{"formula": "lutetium oxychloride", "sg": "P4/nmm", "xc": "r²SCAN, harmonic", "lowest Γ-point optical phonon frequency (r2SCAN, negative if imaginary) [cm^-1]": 84, "highest Γ-point phonon frequency without LO-TO splitting (r2SCAN) [cm^-1]": 569, "ω_min at cell-doubling q-points (r2SCAN, negative if imaginary) [cm^-1]": 28, "largest-magnitude imaginary frequency in the r2SCAN phonon spectrum (shown as negative, 0 if none) [cm^-1]": -30, "ω_max (r2SCAN) [cm^-1]": 642}
{"formula": "Li2Tl", "sg": "Cmcm", "xc": "r²SCAN, harmonic", "lowest Γ-point optical phonon frequency (r2SCAN, negative if imaginary) [cm^-1]": 34, "highest Γ-point phonon frequency without LO-TO splitting (r2SCAN) [cm^-1]": 348, "ω_min at cell-doubling q-points (r2SCAN, negative if imaginary) [cm^-1]": 31, "largest-magnitude imaginary frequency in the r2SCAN phonon spectrum (shown as negative, 0 if none) [cm^-1]": 0, "ω_max (r2SCAN) [cm^-1]": 357, "mean vibrational frequency from the r²SCAN functional [cm^-1]": 196}
{"formula": "Ra2AcTaO6", "sg": "I4/m", "xc": "r²SCAN, harmonic", "lowest Γ-point optical phonon frequency (r2SCAN, negative if imaginary) [cm^-1]": -20, "highest Γ-point phonon frequency without LO-TO splitting (r2SCAN) [cm^-1]": 775, "ω_min at cell-doubling q-points (r2SCAN, negative if imaginary) [cm^-1]": 35, "largest-magnitude imaginary frequency in the r2SCAN phonon spectrum (shown as negative, 0 if none) [cm^-1]": -20, "ω_max (r2SCAN) [cm^-1]": 775}
{"formula": "CsHoF4", "sg": "C2/m", "xc": "r²SCAN+rVV10, harmonic", "lowest Γ-point optical phonon frequency (r2SCAN, negative if imaginary) [cm^-1]": 36, "highest Γ-point phonon frequency without LO-TO splitting (r2SCAN) [cm^-1]": 473, "ω_min at cell-doubling q-points (r2SCAN, negative if imaginary) [cm^-1]": 21, "largest-magnitude imaginary frequency in the r2SCAN phonon spectrum (shown as negative, 0 if none) [cm^-1]": 0, "ω_max (r2SCAN) [cm^-1]": 532, "mean vibrational frequency from the r²SCAN functional [cm^-1]": 211}